4H-SiC [P63mc], Mg on Si's site next to interstitial C, on the quasi-cubic site of Si, net spin 1 μB at charge +1 and 0 μB at charge 0, in a metastable form at charge 0; HSE06 + one-dimensional multiphonon theory (remark: it has rearranged away from the named sites; other routes probably dominate; such values missed their lab check badly, and real capture can be far faster); direct multiphonon electron capture cross-section at 300 K, charge state +1: 5.6e-21 cm²; direct multiphonon electron capture cross-section at 150 K, charge state +1: 5e-21 cm²; direct multiphonon electron capture cross-section at 450 K, charge state +1: 1.1e-20 cm²; direct multiphonon electron capture coefficient at 300 K for the defect in charge state +1: 1.1e-13 cm³/s; local Arrhenius activation energy of the electron-capture cross-section σ$_n$ at about 300 K, trap charge +1 before capture: 0.03 eV
ferroelectric orthorhombic HfO$_2$, carbon at the oxygen position, 4-fold Hf-coordinated O site, mean distance 2.18 Å, total magnetic moment 1 μB for q = +5 and 0 μB for q = +4; DD-r2SCAN + one-dimensional multiphonon theory with HSE06 coupling (remark: it has rearranged away from the named sites; one charge is never the lowest (negative U); an unsure charge correction; a lower structure may be missing; the repulsion is overstated; such values missed their lab check badly, and real capture can be far faster); direct multiphonon hole capture cross-section at 300 K, charge state +4: 2e-21 cm²